Calculated properties

When antipolar orthorhombic (Pbca) ZrO2 with Sc on 12.5% of the cation sites and compensating vacancies on 3.12% of the O sites (clamped to the polar phase's (111) plane at +2% biaxial strain, in its own lowest orientation, one quasi-random Zr28Sc4O62 cell) is calculated with r2SCAN (remark: not checked against measurements), the smallest pseudocubic lattice constant is 5.098 angstrom, the intermediate pseudo-cubic cell parameter is 5.154 angstrom and the maximum pseudocubic lattice parameter is 5.275 angstrom.
We ran HSE06 on the zinc-zinc pair (Zn_Ga–Zn_Ga) in gallium nitride (GaN) (charge -1, spin 1/2, about Cs symmetry, nucleus: Ga with 4 N at 1.93 to 1.95 Å, 1.93 Å from the atom with the most spin) (remark: the isotropic part lacks core polarization) and found that its isotropic hyperfine parameter a(⁶⁹Ga) is -84.5 MHz and its Ga-69 dipolar hyperfine constant A_dip (A∥ = A_iso + 2A_dip) is -1.70 MHz.
We ran r²SCAN+rVV10 on initially pristine α-MoO₃(010) with HCl adsorbed at 10.8 nm⁻² (1.29 nm² supercell) (remark: a rebuilt layer, which a real surface needn't reach; from a provisional projection; the slab may be too thin) and found that its back-bond strength as mean ICOHP before modification, O–Mo bonds that stay intact at surface O bonding to 1 added H is -5.21 eV and its bond-averaged ICOHP for intact back bonds from surface O with 1 added H to neighboring Mo, after modification is -5.21 eV.
We ran r2SCAN on an extra Bi atom in porous organosilicate glass (SiCOH) with two methyl groups to three Si (charge -1, mean over cells' lowest sites) (remark: this method missed its lab check; the glass is a bond-switching model) and found that its shortest Bi–X distance (X = any atom) is 2.32 angstrom.
We ran PBEsol on layered hexagonal (held flat) ZnO with Li on 4.17% of the cation sites and Y on 4.17% of the cation sites (stress-free, one quasi-random Zn44Li2Y2O48 cell) (remark: not checked against measurements) and found that its a-axis length is 3.428 angstrom and its lattice constant c is 4.505 angstrom.
We ran r²SCAN+rVV10 on rescaled r²SCAN geometries on interstitial hydrogen (Hᵢ) in tantalum nitride (Ta₅N₆) (P6₃/mcm) (in equilibrium with H₂ at 1 bar, compound phases excluded) (remark: not checked against measurements; the real crystal is probably full of vacancies, unlike this ideal one) and found that its log₁₀ ceq (dissolved H atoms per host atom, T = 100 °C) is -13.4, its log₁₀ ceq (dissolved H atoms per host atom, T = 400 °C) is -9.1 and its log₁₀ ceq (dissolved H atoms per host atom, T = 800 °C) is -7.2.
When a vanadium dopant on a hafnium site in HfSiO₄ (I4₁/amd) (total magnetic moment 1 μB for q = 0 and 2 μB for q = -1) is calculated with HSE06 (remark: such values missed their lab check), the reorganization energy in charge state 0, from the optimized geometry of charge state -1 is 1.12 eV, the dimensionless Huang–Rhys coupling constant S for the defect relaxing in charge state 0 from its charge -1 geometry is 24, the effective vibrational energy ħΩ of the charge 0 state along the 0/-1 configuration coordinate is 39 meV, the reorganization energy in charge state -1, from the optimized geometry of charge state 0 is 1.33 eV, the dimensionless Huang–Rhys coupling constant S for the defect relaxing in charge state -1 from its charge 0 geometry is 33 and the effective vibrational energy ħΩ of the charge -1 state along the 0/-1 configuration coordinate is 35 meV.
We ran binary-encounter-Bethe (BEB) theory on G0W0 levels//ωB97X-D3(BJ) on gaseous In(OH)2 (name: dihydroxoindium) (remark: this method missed its lab check) and found that its maximum of the total ionization cross section σ_ion(E) for electron collisions is 8.71 Å².
When one impact of a neutral 25 eV Ar atom on hydroxylated monoclinic HfO₂(-111) with 2.3 terminal OH and 2.3 bridging OH per nm², after 4.6 exchanges per nm² of OH for F (normal incidence, aimed 0.1 Å from the highest Hf atom, on a line passing 1.88 Å from an F 0.6 Å above the top and 0.10 Å from an Hf 0.4 Å below the top, slab at 0 K, at the moment of greatest force on the projectile) is calculated with r2SCAN (remark: not checked against measurements; one trajectory, not a mean), the PE vs. resting slab + distant projectile is 20.72 eV.
When a Ga atom (bonded to 4 O; 3.82 Å from the defect) at an O vacancy holding one H (charge -1; as H on metal; the missing O was bonded to 2 In and 2 Zn; nearest metals Zn at 1.7 Å, Zn at 2.0 Å, In at 2.1 Å, In at 2.1 Å and In at 3.1 Å) in a-In–Ga–Zn–O with cation ratio In:Ga:Zn = 1:1:2 is calculated with r2SCAN (remark: not checked against measurements; a learned potential made the glass; it may ionize in a larger cell; metals trap two of the electrons, and in HSE06 such forms are almost never as stable as charge +1; without the cell's charged background, about 0.2 eV higher per unit of positive charge; with the core hole its sign may differ), the Ga 1s binding energy shift without final-state effects, relative to the Ga average in the defect-free film is -0.31 eV and the initial-state Ga 1s core-level binding energy shift relative to the same atom in the defect-free structure is -0.03 eV.
When an O atom (bonded to 1 Ga and 2 Zn at 1.90 to 1.96 Å) in InGaZnO₄ quenched into the amorphous state at 3 K ps⁻¹ (quenched, defect-free, sample ID 6) is calculated with r²SCAN with semicore states (remark: such values missed their lab check; a learned potential made the glass), the ¹⁷O quadrupolar coupling constant C_Q is 4.76 MHz.
When InGaZnO4 (R3m) with Sc on 11.1% of the Zn sites (1.4×10²¹ cm⁻³) (crystal with Ga and Zn in separate layers, periodic array of neutral dopants, at the undoped r2SCAN lattice, no spin-orbit coupling) is calculated with HSE06 on r²SCAN geometries (remark: this method missed its lab check), the Fermi level position above the VBM is 4.366 eV, the upward shift of the absorption onset energy is 1.383 eV, the electron optical mass is 0.449 m0 and the bare plasma energy is 2.05 eV.
We ran HSE06 on substitutional cadmium (Cd_Si) in Si (total magnetic moment 3 μB for q = +1 and 2 μB for q = 0) (remark: the spin is unsure; from an extrapolated curve; such barriers missed their lab check, and real ones can be far lower) and found that its classical barrier for electron capture at charge state +1 (configuration-coordinate diagram) is 1.43 eV and its classical activation energy for hole capture at charge 0, from the CC diagram is 0.01 eV.
When a bismuth dopant on a sulfur site (Bi_S) in zincblende ZnS (F-43m) (Δμi = 0 for all elements, relative to the elemental phases) is calculated with HSE06 (remark: not checked against measurements), the defect formation energy E^f for a mid-gap Fermi level is 4.33 eV, the most stable charge state with the Fermi level at midgap is 0.00 e, the formation energy in the +2 charge state with the Fermi level at the valence band maximum is 2.65 eV, the formation energy in the +1 charge state with the Fermi level at the valence band maximum is 3.18 eV, the formation energy in the 0 charge state with the Fermi level at the valence band maximum is 4.33 eV and the formation energy in the -1 charge state with the Fermi level at the valence band maximum is 6.13 eV.
We ran optB88-vdW//rev-vdW-DF2 on incoming Si atom adsorbed on Ru(0001) with 12.6 Si per nm² already on the surface (supercell area of 1.59 nm²) (remark: the same calculation in rev-vdW-DF2 missed its lab check on clean surfaces; the layer has a lower arrangement that the search missed; the search may have missed a lower arrangement of the layer; the clean surface's cell may differ in width) and found that its change in adsorption energy relative to the clean surface (positive = weaker binding) is 0.46 eV.
We ran r²SCAN-D4/SMD//B3LYP-D4 on the aqueous oxidation of the Si-Ge bond of Si(OH)3-GeH3 (a cluster model of SiGe) by H2SO5 (3 further explicit waters, etchant at 1 mol/L, its parts already together, multistep oxidation) (remark: this method missed its lab check; ωB97M-V's barriers for Ge and SiGe are far above those from measured etch rates) and found that its largest free energy barrier at 25 °C measured from the reactants or any preceding minimum is 58.6 kJ mol⁻¹ and its log10(k_Eyring/s⁻¹) per bond at 25 °C with 1 mol/L pre-associated etchant is 2.5.
We ran r2SCAN on an In atom (bonded to 4 O; 3.83 Å from the defect) at an O vacancy holding one H (charge +1; as H on metal; the missing O was bonded to 1 In and 2 Ga; nearest metals Ga at 1.6 Å, Ga at 2.8 Å, In at 2.8 Å, In at 2.9 Å and Zn at 3.2 Å) in amorphous In-Ga-Zn oxide (In:Ga:Zn = 1:2:1) (remark: not checked against measurements; a learned potential made the glass; without the cell's charged background, about 0.2 eV higher per unit of positive charge; with the core hole its sign may differ) and found that its In 1s binding energy shift without final-state effects, relative to the In average in the defect-free film is -0.19 eV and its initial-state In 1s core-level binding energy shift relative to the same atom in the defect-free structure is 0.11 eV.
When a shorted capacitor of polar (Pca21) Hf0.5Zr0.5O2 (001) between Ti-ended TiN(111) electrodes (8 cation planes thick, ordered alloy, rock-salt TiN strained to fit the film, abrupt single-domain model, polarization counted from cubic fluorite, polarized from bottom to top, with one added H atom between cation planes 2 and 3 from the bottom, one per 79 Å², neutral cell) is calculated with RPBE on r²SCAN+rVV10 geometries (remark: not checked against measurements; the defect may be spread over several sites; the film became distorted at an interface), the ΔEf(added H), H₂ reference at 0 K, uncorrected is 0.93 eV.
When an ordered monolayer of the alcohol C18H38O (R-OH → RO* + ½ H2, R = octadecyl) on bare (111)-oriented iridium surface (grafting density 5.24 molecules/nm², 1 per simulation cell) is calculated with BEEF-vdW on rev-vdW-DF2 geometries (remark: not checked against measurements), the work function of the unfunctionalized surface is 5.72 eV.
When the zirconium-hydrogen pair (Zr_Y–Hᵢ) in C-type Y₂O₃ (charge 0, C1 symmetry, local vibrational mode: the 3rd highest of 3) is calculated with RPBE at r²SCAN's lattice, the harm. freq. is 928 cm-1.
When OH⁻ attack on an In(OH)₂(H₂O)-AsH₂ cluster representing InAs with In–As bond rupture in aqueous medium (no added explicit water, 1 mol L⁻¹ etchant, hydrolytic cleavage path) is calculated with PBE0-D3(BJ)/SMD//B3LYP-D4 (remark: this method missed its lab check; includes the metal's uptake of water; the metal may hold too few waters; with so few waters the separated reactants lie too high, so the etchant seems too reactive), the relative Gibbs energy of the pre-reactive complex (25 °C, separated reactants as zero) is -77.3 kJ mol⁻¹, the TS1 Gibbs energy minus the sum of the isolated reactant Gibbs energies (In-O formation, In-As scission, T = 25 °C) is 28.0 kJ mol⁻¹, the G(INT) − G(separated reactants), bond broken, no new non-aqua group on the metal, 25 °C is 25.4 kJ mol⁻¹, the G(TS2) − G(separated reactants) for H transfer at 25 °C is 24.3 kJ mol⁻¹ and the relative Gibbs energy of the post-reaction complex (25 °C, separated reactants as zero) is -22.0 kJ mol⁻¹.
When H segregated at the Σ5 (210)[001] symmetric tilt grain boundary in fcc Ag (1 solute atom per 0.75 nm²) is calculated with r2SCAN (remark: not checked against measurements), the surface segregation energy from an interstitial site in bulk Ag, solute at its most stable site on either fracture surface (negative if bound) is -0.55 eV.
When Cl in place of Mo at the coincidence heterointerface of tetragonal MoSi₂(110) and pure Ru(0001) (area per solute 1.24 nm², surface cell ratio 7:19, relative rotation 4.2°, residual Ru strain 1.6% / 1.3%) is calculated with PBEsol (remark: the same calculation in r2SCAN missed its lab check; an idealized interface, with no sites tried inside the Ru; the conductor would break within itself first), the Rice-Wang strengthening energy per solute atom (positive = strengthening, negative = embrittling), solute remaining on the MoSi₂ surface is -3.25 eV.
We ran PBEsol on cleavage along a (0001) plane doped with Pt at Co sites in Co (P6₃/mmc) (Γ_Pt = 4.78 nm⁻² (1 per 4 primitive 2D cells), cell charge q = 0, cleaved between atomic planes spaced by 1.98 Å) (remark: not checked against measurements) and found that its relaxed work of separation W_sep (both surfaces combined) is 4.61 J m⁻².
When gaseous Sn(OEt)4 (name: tetraethoxotin) is calculated with ωB97M-V//ωB97X-D3(BJ), the O 2p contribution to the orbital occupied by the extra electron at the optimized anion geometry is 33 %, the Sn 5s contribution to the orbital occupied by the extra electron at the optimized anion geometry is 28 %, the Sn 5p contribution to the orbital occupied by the extra electron at the optimized anion geometry is 25 % and the RMS orbital radius of the additional electron in the relaxed negative ion is 2.0 angstrom.
When a silver dopant on a hafnium site (Ag_Hf) in ordered Hf₀.₅Zr₀.₅O₂ (P-1) (ordered phase of the alloy) is calculated with r²SCAN with HSE06 band edges (remark: less sure for a partly filled d or f shell; the host's gap may be too narrow), the E(1+/1-) - E_VBM is 1.17 eV, the E_CBM - E(1+/1-) is 4.21 eV, the E(1-/2-) - E_VBM is 2.23 eV, the E_CBM - E(1-/2-) is 3.15 eV, the E(2-/3-) - E_VBM is 2.96 eV and the E_CBM - E(2-/3-) is 2.42 eV.
When the aluminum-fluorine pair (Al_Si–F_O) in sinoite (Si₂N₂O) (charge -1, spin 1/2, about C1 symmetry, nucleus: F with 1 Al at 1.84 Å and 1 Si at 1.93 Å, part of the defect, 1.93 Å from the atom with the most spin) is calculated with r²SCAN on HSE06 geometries (remark: this charge is never the stable one; in a test radical the isotropic part was over 25% off the all-electron value), the isotropic ¹⁹F hyperfine coupling constant is 959 MHz and the anisotropic ¹⁹F hyperfine constant b (A∥ = a + 2b) is 245 MHz.
We ran RPBE on r²SCAN+rVV10 geometries on a Pca2_1 Hf₀.₅Zr₀.₅O₂(001) ferroelectric capacitor with RuAl(110) top and bottom electrodes in short circuit (8 ML (cation planes), ordered, CsCl-type RuAl strained in-plane to the film, sharp interfaces, single domain, cubic-fluorite reference for P, 1/2 extra N per terminal cation at the top interface, P toward the top interface) (remark: the same calculation in HSE06 missed its lab check) and found that its electron barrier Φe at the interface with negative bound polarization charge is 1.42 eV, its Φn (P pointing toward the interface) is 1.24 eV, its p-type Schottky barrier with polarisation pointing away from the interface is 2.75 eV and its φBp at the interface where P points from the film into the electrode is 2.93 eV.
When gaseous n-C4F9 (name: nonafluorobutyl radical) is calculated with binary-encounter-Bethe (BEB) theory on G0W0 levels//ωB97X-D3(BJ) (remark: not checked against measurements), the electron-impact ionisation rate coefficient for Maxwellian electrons at kT = 2 eV is 4.8e-17 m³/s, the electron-impact ionisation rate coefficient for Maxwellian electrons at kT = 3 eV is 6.4e-16 m³/s, the electron-impact ionisation rate coefficient for Maxwellian electrons at kT = 5 eV is 7.1e-15 m³/s and the electron-impact ionisation rate coefficient for Maxwellian electrons at kT = 10 eV is 6e-14 m³/s.
We ran HSE06 on a normal Si–Si bond plus one extra H atom near the interface of SiO₂ with Si₀.₇₅Ge₀.₂₅(001) pseudomorphically strained to Si (d_int = 1.5 Å (in Si₀.₇₅Ge₀.₂₅, from interface #1)) (remark: one site in one model; the passivant doesn't stay bonded at the defect; the defect moves or rebonds away from this site; this method missed its lab check) and found that its isotropic HFCC (73Ge) of the atom with the largest spin population, charge state 0 is -131.8 MHz.
We ran r²SCAN on r²SCAN+rVV10 geometries on one N2 molecule in amorphous MgAl2O4 (remark: not checked against measurements; a learned potential made the glass; in some cells a lower path may be missing, or the gas is partly an ion, which semilocal DFT favours, or what the saddle joins is unconfirmed, or the top is approximate, as no saddle converged) and found that its median diffusion barrier over 5 cells (highest point on the lowest-barrier path through the glass, relative to the lowest-energy site) is 2.90 eV.
When the fluorine-vacancy pair (F_O–V_O) in hexagonal La₂O₃ (charge -2, spin 3/2, on the O site with 6 La at a mean 2.73 Å and the O site with 4 La at a mean 2.39 Å, about Cs symmetry, nucleus: La with 6 O at 2.31 to 2.73 Å and 1 F at 2.96 Å, 3.83 Å from the atom with the most spin) is calculated with PBEsol on HSE06 geometries (remark: the ground state is unsure), the spin density integrated over the atom's Voronoi cell is 0.151 electrons.